Within r2SCAN ΔSCF, the Ca_Ga–Ga_i pair in wurtzite gallium(III) nitride (charge +2, atom: Ga with 4 N at 1.85 to 2.10 Å, 1 Ca at 2.51 Å and 3 Ga at 2.57 to 2.67 Å, part of the defect) (remark: such values missed their lab check, which had only other elements) is found to have a Ga 2p core-level shift (CLS) referenced to the ideal bulk crystal of 1.71 eV, a Ga 2p BE shift due to initial-state effects, relative to the perfect lattice of 1.88 eV and a final-state contribution to the Ga 2p core-level shift relative to the perfect crystal of -0.17 eV.
Within PBEsol ΔSCF on HSE06 geometries, a Ga atom (bonded to 4 N at 1.85 to 1.98 Å; 3.1 Å from the defect's centre; 4.2 Å into the GaN from the interface at the N face (000-1) of GaN) at a Ga vacancy (charge -2; spin moment 1 μB; 4.2 Å into the GaN from the interface at the N face (000-1) of GaN) in a stack of Al2O3 film on the GaN(0001) substrate (remark: atoms' shifts narrowly missed their lab check; one small model of the interface; the glass has partly ordered; the mean of any spin-split line) is found to have a Ga 2p BE shift vs. the same atom without the defect of -1.03 eV.